Rb3RhH6 (space group Fm-3m) was studied in PET-OMat-S (machine-learned potential), where its polycrystalline longitudinal elastic wave velocity v_l equals 3.291 km s⁻¹, its shear sound speed (polycrystalline) equals 1.916 km s⁻¹ and its Debye temperature (elastic) equals 246.3 K. Co7Sn (space group Fm-3m) was studied in WC, where its calculated electronic band gap equals 0.00 eV. Within PBEsol+DMFT, H2V2O5 (space group C2/m) is found to have a largest persistent d-electron local moment in the paramagnet of 0.716 Bohr magnetons, a largest instantaneous d-shell moment m_inst of 1.587 Bohr magnetons and a quasiparticle mass enhancement factor m*/m_b of 2.142. omega-phase Ti was studied in SCAN, where its D(E) averaged from about 0.2 eV below to about 0.2 eV above E_F equals 0.866 states/eV per atom and its mean Fermi velocity ⟨v_F⟩ equals 2.177 10⁵ m/s. Within LAK, thortveitite-type Sc2Ge2O7 (space group C2/m) is found to have a calculated electronic band gap of 5.10 eV. InAg2Sb (space group P2_1/m) was studied in PBEsol, where its ΔH_f equals 0.03 eV atom⁻¹. Hf2MoCo6Al3 (space group P4/mmm) was studied in MACE-MPA-0 (machine-learned potential) (remark: doubtful: it relaxed to a cell whose proportions differ from the given one's by over 8%), where its cell volume per atom equals 13.3 Å^3/atom. Within r2SCAN, Mo3Mn5 (space group P4/mmm) (remark: doubtful) is found to have a cell volume per atom of 14.5 Å^3/atom. Ga2Al5Sb7 (space group R3m) (-1% biaxial strain in the (0001) plane) was studied in PBEsol, where its cell volume per atom equals 28.7 Å^3/atom. Within PBEsol, ScPtCuGa (space group F-43m) is found to have a D(E) averaged from about 0.2 eV below to about 0.2 eV above E_F of 0.480 states/eV per atom and a mean Fermi velocity ⟨v_F⟩ of 5.561 10⁵ m/s. Within HSE06, MgInMnCl6 (space group P312) (remark: doubtful: it includes the strain energy of another functional's geometry) is found to have a ΔH_f of -1.46 eV atom⁻¹. BiVCl6 (space group R-3) (+1% uniaxial strain along [0001]) was studied in LDA, where its magnetic moment per atom equals 0.25 μB per atom.